Calculated properties

Q: What does r²SCAN+rVV10 shifted to the HSE06 gap give for CuHgSeBr in Pmma, no. 51?
A: The refractive index at 589 nm for light polarized along a is 3.30, the RI at 589 nm (along b) is 2.59 and the refractive index along the c axis at 589 nm is 2.89.

Q: What does r2SCAN meta-GGA give for Mg2IrSn2 in C2/m, no. 12?
A: The average QTAIM atomic volume of Mg is 7.1 Å³, the average QTAIM atomic volume of Ir is 33.0 Å³ and the average QTAIM atomic volume of Sn is 30.4 Å³.

Q: What does r2SCAN meta-GGA give for LaFe2B6 in Immm, no. 71?
A: The net magnetization is 0.00 Bohr magnetons per atom.

Q: What does r²SCAN shifted to the HSE06 gap give for BaCu2O2 in I4_1/amd, no. 141?
A: The refractive index in the long-wavelength limit is 2.24, the high-frequency dielectric constant is 5.00, the real part of the complex refractive index at 589 nm is 2.37, the Δn(λ → ∞) is 0.025, the birefringence at 589 nm is 0.048 and the direct-transition absorption onset at α = 1 × 10⁴ cm⁻¹ is 2.76 eV.

Task: estimate the r2SCAN meta-GGA result for K5CdF8 in I-4, no. 82.
Answer: magnetization 0.052 T and spin polarization ratio at the Fermi level -99 %

Task: estimate the r2SCAN meta-GGA result for MnRuBe4 in F-43m.
Answer: volume-specific absorption cross-section σ_abs/V of a small sphere in H₂O (400–700 nm) 9.7 μm²/μm³ and volume-specific absorption cross-section σ_abs/V of a small sphere in H₂O (700–1350 nm) 5.1 μm²/μm³

Task: estimate the r2SCAN meta-GGA result for BaMg2Pb2 in P4/nmm, no. 129.
Answer: partial DOS of Ba 5d states at EF per eV and Ba atom 0.17, partial DOS of Pb 6s states at EF per eV and Pb atom 0.034 and partial DOS of Pb 6p states at EF per eV and Pb atom 0.44

Task: estimate the r2SCAN meta-GGA result for Sc2VB6 in P6/mmm.
Answer: Sc 3d PDOS per atom integrated over occupied states 1.9, band center ε_3d − EF of occupied Sc states -3.01 eV, V 3d PDOS per atom integrated over occupied states 3.7, band center ε_3d − EF of occupied V states -2.10 eV, B 2p PDOS per atom integrated over occupied states 2.6 and band center ε_2p − EF of occupied B states -4.19 eV